With DFT-HSE06, we obtain for an N atom (bonded to 2 Si at 1.62 to 1.65 Å with an angle of 135°; 3.4 Å from the defect's centre; 2.6 Å into the amorphous Si3N4 from the interface) at a Si dangling bond (backed by two N and one O) with As in place of the Si (charge -1; spin moment 1 μB; 0.1 Å into the amorphous Si3N4 from the interface) in a stack of SiO2 with an underlying Si3N4 layer (remark: one small model of the interface) an intrinsic-atomic-orbital (IAO) charge of N (ground state) of -1.17 e.

With optB88-vdW//rev-vdW-DF2, we obtain for the reaction Ru(EtCp)(dmpd)(g) + 29/3 O3(g) → Ru(s) + 14 CO2(g) + 9 H2(g) + H2O(g) (dmpd: 2,4-dimethylpentadienyl) (remark: this method missed its lab check, putting depositions too far uphill) an electronic reaction energy of -70.23 eV, a reaction free energy with each gas at 1 bar (200 °C) of -79.53 eV, a reaction free energy with each gas at 1 bar (300 °C) of -81.21 eV and a reaction free energy with each gas at 1 bar (400 °C) of -82.91 eV.

With DFT-PBEsol, we obtain for the band of the rock of CH3 bonded to N (the 2nd highest in wavenumber of 4 such; one mode per cell) at the reacting site after the step SiMe3(NMe2) → SiMe3* + NMe2* on bare Ge(100), with buckled dimers (p(2×2)) (1.3 nm² cell) (remark: the product may have lower forms) a harmonic wavenumber of 1092 cm-1.

With r2SCAN+rVV10, we obtain for ZrO2, polar orthorhombic phase (Pca21) (biaxial strain +3% in the (101) film plane, domain-wall-free polarization switching through the t-phase) (remark: the tetragonal structure is distorted) a volume per cation site (at the transition state) of 34.93 Å³ and a computed band gap (at the transition state) of 4.50 eV.

Calculations on Si-Ge bond oxidation in an aqueous medium with H2O2 as the oxidizing agent (SiGe represented by a SiH2(GeH3)-GeH3 cluster) (with 6 extra explicit solvent waters and 1 molar etchant, an alternative (concerted oxidation) to the lowest-lying pathway found) with PBE0-D3(BJ)/SMD//B3LYP-D4 (remark: this method missed its lab check; a structure keeps a stray imaginary mode; ωB97M-V's barriers for Ge and SiGe are far above those from measured etch rates) yield a Gibbs energy barrier at 25 °C (largest rise from the reactants or any minimum reached first) of 117.2 kJ/mol.

With DFT-HSE06, we obtain for Be on Ga's site next to Te on As's site in zinc-blende GaAs (space group F-43m) (in its lowest form at each charge) a lowest principal value of the elastic dipole (positive if it expands the crystal) (charge 0) of -0.6 eV, a middle principal value of the elastic dipole (positive if it expands the crystal) (charge 0) of -0.6 eV and a highest principal value of the elastic dipole (positive if it expands the crystal) (charge 0) of -0.3 eV.

Calculations on the ligand transfer Cl* + HCOOH → HCOO* + HCl, which hands HCOO to a top Hf atom (originally bonded to 4 O and 3 Cl) on Cl-terminated m-HfO2(-111) (9.2 Cl nm⁻²) (periodic surface cell, 1.31 nm² in area) with HSE06-D3(BJ)//r2SCAN+rVV10 (remark: r2SCAN+rVV10 missed its lab check on barriers; a far lower form of the product probably exists; a lower path may exist; includes the strain of a crowded layer) yield a reverse barrier (from the adsorbed products) of 0.26 eV.

With DFT-r2SCAN, we obtain for an O atom (of a hydroxyl; neighbours Ga at 1.92 Å (which has 5 O), Zn at 2.00 Å (4 O), In at 2.35 Å (6 O); H at 1.008 Å; 1.01 Å from the defect) at interstitial H (charge +1; as a hydroxyl; nearest metals Zn at 2.4 Å, Ga at 2.4 Å, Zn at 2.6 Å, In at 2.7 Å and Ga at 2.8 Å) in amorphous 1:1:4 indium-gallium-zinc oxide (remark: not checked against measurements; a learned potential made the glass; includes a lasting rearrangement of the glass; without the cell's charged background, about 0.2 eV higher per unit of positive charge; with the core hole its sign may differ) an initial-state O 1s binding-energy shift (relative to its element's mean in the defect-free film) of 1.56 eV and an initial-state O 1s binding-energy shift (relative to the same atom without the defect) of 1.69 eV.